Formula; Space group; Functional; Calculated electronic band gap [eV]
ZrSb4O8; No. 117; hybrid DFT (HSE06); 3.8